rev-vdW-DF2 run on amorphous SiO2 slab bearing 4.1 OH per square nanometer of surface, band of the Hf-Cl stretch of Cl bonded to Hf (mixed with the torsion of OH bonded to Si; one mode per cell) at the reacting site after the step O-H* + HfCl4 → O-HfCl3* + HCl, 1.5 nm² surface cell (remark: such values missed their lab check in r2SCAN+rVV10; one small patch, and a learned potential made the glass; the product may have lower forms) finished: ω_harm = 383 1/cm
rev-vdW-DF2 run on otherwise H-covered Si(110), band of the Sb-H stretch of SbH2 bonded to Si (2 modes per cell) at the reacting site after the step SbH3(g) → SbH2* + H* (at two bonded surface atoms (bare Si and bare Si)), 1.3 nm² cell (remark: the product may have lower forms) finished: intensity-weighted average harmonic wavenumber = 1833 1/cm